[DFT-r2SCAN] CsCuThSe2S in Cmcm, No. 63: magnetic moment per atom = 0.00 μB per atom
[DFT-r2SCAN] Ti3Au2C2 in R-3m, No. 166: magnetic moment per atom = 0.00 μB per atom
[DFT-r2SCAN] Ta2NbSb5O16 in P-1, No. 2: magnetic moment per atom = 0.00 μB per atom
[r2SCAN+rVV10] SnO2 in Pnma: magnetic moment per atom = 0.00 μB per atom
[DFT-r2SCAN] CaGe38TcTe8Se32 in P1, No. 1: magnetic moment per atom = 0.00 μB per atom
[DFT-r2SCAN] YCuMg3S5 in C2/m: magnetic moment per atom = 0.00 μB per atom
[DFT-r2SCAN] Sc7O6N3 in P-31m, No. 162: magnetic moment per atom = 0.00 μB per atom
[r2SCAN+rVV10] K2MoO4 in C2/m, No. 12: magnetic moment per atom = 0.00 μB per atom
[DFT-r2SCAN] ScVRu2 in Fm-3m: magnetic moment per atom = 0.00 μB per atom
[DFT-r2SCAN] Sc5Pt9Si7 in P-6: magnetic moment per atom = 0.00 μB per atom
[DFT-r2SCAN] K2ZnHfSeS3 in Cm: magnetic moment per atom = 0.00 μB per atom
[DFT-r2SCAN] TiNb3Re2B4 in Cmcm, No. 63: magnetic moment per atom = 0.00 μB per atom